DFT results

When the 193Ir Mössbauer spectrum of CaZnIrO5 (space group C2/c) is calculated with DFT (r2SCAN), the δIS (Ir, rel. to Ir metal) is 0.77 mm/s. We ran DFT (r2SCAN) on the 193Ir Mössbauer spectrum of CrIrPt2 (space group P4/mmm) and found that its δIS (Ir, rel. to Ir metal) is 0.00 mm/s. When the 193Ir Mössbauer spectrum of Ti2IrAl3 (space group P63/mmc) is calculated with DFT (r2SCAN), the δIS (Ir, rel. to Ir metal) is 0.65 mm/s. We ran DFT (r2SCAN) on the 193Ir Mössbauer spectrum of Pd2IrSe2 (space group Ibam) and found that its δIS (Ir, rel. to Ir metal) is -1.13 mm/s. When the 193Ir Mössbauer spectrum of BaIrIn4 (space group Pmma) is calculated with DFT (r2SCAN), the δIS (Ir, rel. to Ir metal) is -0.46 mm/s. We ran DFT (r2SCAN) on the 193Ir Mössbauer spectrum of Mg3IrPd2Ga3 (space group P-62m) and found that its δIS (Ir, rel. to Ir metal) is -0.04 mm/s. We ran DFT (r2SCAN) on the 193Ir Mössbauer spectrum of Y2IrZn (space group Amm2) and found that its δIS (Ir, rel. to Ir metal) is 1.85 mm/s. We ran DFT (r2SCAN) on the 193Ir Mössbauer spectrum of Ir3PtB3 (space group R-3) and found that its δIS (Ir, rel. to Ir metal) is 0.02 mm/s. We ran DFT (r2SCAN) on the 193Ir Mössbauer spectrum of ScIr4ZnGa2 (space group P4/mmm) and found that its δIS (Ir, rel. to Ir metal) is -0.85 mm/s. We ran DFT (r2SCAN) on the 193Ir Mössbauer spectrum of BaMg2IrZn (space group P4/mmm) and found that its δIS (Ir, rel. to Ir metal) is 0.54 mm/s. When the 193Ir Mössbauer spectrum of ZrRuIrIn (space group F-43m) is calculated with DFT (r2SCAN), the δIS (Ir, rel. to Ir metal) is -0.27 mm/s and the Ir quadrupole splitting is 0.00 mm/s. We ran DFT (r2SCAN) on the 193Ir Mössbauer spectrum of Y2IrCu2 (space group C2/m) and found that its δIS (Ir, rel. to Ir metal) is 1.95 mm/s. When the 193Ir Mössbauer spectrum of Ni7Ir2Cu2 (space group P-1) is calculated with DFT (r2SCAN), the δIS (Ir, rel. to Ir metal) is 0.78 mm/s. When the 193Ir Mössbauer spectrum of TiIrBi (space group F-43m) is calculated with DFT (r2SCAN), the δIS (Ir, rel. to Ir metal) is 0.40 mm/s and the Ir quadrupole splitting is 0.00 mm/s. We ran DFT (r2SCAN) on the 193Ir Mössbauer spectrum of Y2RhIrGe2 (space group Pmc21) and found that its δIS (Ir, rel. to Ir metal) is 0.09 mm/s. When the 193Ir Mössbauer spectrum of ZrIrCu (space group Cmcm) is calculated with DFT (r2SCAN), the δIS (Ir, rel. to Ir metal) is 1.84 mm/s.